Simulation summary

Compound; System; Method; Remark; Shortest edge of the pseudocubic cell [Å]; Middle edge of the pseudocubic cell [Å]; Longest edge of the pseudocubic cell [Å]
P21/c ZrO₂ with 6.25% of the cations replaced by Y, charge-balanced by O vacancies at 1.56% site concentration; εxx = εyy = +1% referred to the polar phase's (001) plane, this phase's own lowest-energy orientation, one SQS realization, Zr₃₀Y₂O₆₃; DFT (PBEsol); not checked against measurements; 5.116; 5.273; 5.318
HfO₂ in the monoclinic P21/c phase with cation-site fractions of 6.25% Al and 3.12% Ce and a compensating O-site vacancy fraction of 1.56%; fully relaxed, single Hf₂₉Al₂CeO₆₃ SQS; DFT-LDA; not checked against measurements; 5.052; 5.117; 5.206
yttrium-doped tetragonal ZrO₂ (space group P42/nmc) with Y on 18.8% of its cation sites and compensating vacancies on 4.69% of its O sites; fully relaxed, single Zr₂₆Y₆O₆₁ SQS; r2SCAN meta-GGA; "the tetragonal cell has distorted in this method; nearer to cubic than to tetragonal"; 5.156; 5.158; 5.163
vacancy-compensated Be-doped ZrO₂ in the antipolar Pbca structure, 9.38% Be on cation sites, 4.69% V_O on O sites; fully relaxed, single Zr₂₉Be₃O₆₁ SQS; DFT (PBEsol); not checked against measurements; 5.054; 5.077; 5.207
P21/c Hf₀.₅Zr₀.₅O₂ with 12.5% of the cations replaced by Gd, charge-balanced by O vacancies at 3.12% site concentration; εxx = εyy = -2% referred to the polar phase's (001) plane, this phase's own lowest-energy orientation, one SQS realization, Hf₁₄Zr₁₄Gd₄O₆₂; DFT-LDA; not checked against measurements; 4.943; 5.102; 5.358
antipolar orthorhombic ZrO₂ (Pbca) with 12.5% of the cations replaced by Al and 6.25% of the anions by F; fully relaxed, single Zr₂₈Al₄O₆₀F₄ SQS; r2SCAN meta-GGA; not checked against measurements; 5.037; 5.078; 5.249
antipolar orthorhombic (Pbca) HfO2 with Ce on 6.25% of the cation sites; stress-free, one quasi-random Hf30Ce2O64 cell; DFT (PBEsol); -; 5.022; 5.073; 5.235
non-polar orthorhombic (Pbcn) HfO2 with Sb on 18.8% of the cation sites and compensating vacancies on 4.69% of the O sites; stress-free, one quasi-random Hf26Sb6O61 cell; DFT (PBEsol); not checked against measurements; 4.983; 5.209; 5.610
(Sc, Ta) co-doped monoclinic HfO₂ (P21/c) with 12.5% Sc and 12.5% Ta on the cation sites; fully relaxed, single Hf₂₄Sc₄Ta₄O₆₄ SQS; DFT-LDA; not checked against measurements; 5.024; 5.121; 5.190
tetragonal Hf₀.₅Zr₀.₅O₂ in P42/nmc with Al at 6.25% and Sc at 6.25% of the cation sites and O vacancies at 3.12% of the O sites for charge neutrality; fully relaxed, single Hf₁₄Zr₁₄Al₂Sc₂O₆₂ SQS; DFT-LDA; "not checked against measurements; the tetragonal cell is distorted, and is tetragonal only on average"; 5.014; 5.030; 5.083
antipolar orthorhombic (Pbca) Hf0.5Zr0.5O2 with Sc on 6.25% of the cation sites and compensating vacancies on 1.56% of the O sites; clamped to the polar phase's (001) plane at -1% biaxial strain, in its own lowest orientation, one quasi-random Hf15Zr15Sc2O63 cell; r2SCAN meta-GGA; not checked against measurements; 5.000; 5.113; 5.204
antipolar orthorhombic (Pbca) HfO2 with Ti on 6.25% of the cation sites; clamped to the polar phase's (111) plane at -3% biaxial strain, in its own lowest orientation, one quasi-random Hf30Ti2O64 cell; DFT (PBEsol); not checked against measurements; 4.924; 4.982; 5.148
Hf₀.₅Zr₀.₅O₂ in the antipolar Pbca structure with a cation-site Si doping level of 6.25%; εxx = εyy = +2% referred to the polar phase's (001) plane, this phase's own lowest-energy orientation, one SQS realization, Hf₁₅Zr₁₅Si₂O₆₄; DFT-LDA; not checked against measurements; 4.868; 5.079; 5.331
monoclinic (P21/c) Hf0.5Zr0.5O2 with Gd on 6.25% of the cation sites and compensating vacancies on 1.56% of the O sites; stress-free, one quasi-random Hf15Zr15Gd2O63 cell; DFT (PBEsol); not checked against measurements; 5.152; 5.203; 5.315
(Si, Ce) co-doped monoclinic ZrO₂ (P21/c) with 6.25% Si and 6.25% Ce on the cation sites; fully relaxed, single Zr₂₈Si₂Ce₂O₆₄ SQS; DFT-LDA; "not checked against measurements; the monoclinic phase is strongly distorted"; 5.103; 5.107; 5.326
tetragonal (P42/nmc) Hf0.5Zr0.5O2 with Ce on 12.5% of the cation sites; clamped to the polar phase's (111) plane at -2% biaxial strain, in its own lowest orientation, one quasi-random Hf14Zr14Ce4O64 cell; r2SCAN meta-GGA; "not checked against measurements; the tetragonal cell is distorted, and is tetragonal only on average"; 5.145; 5.155; 5.300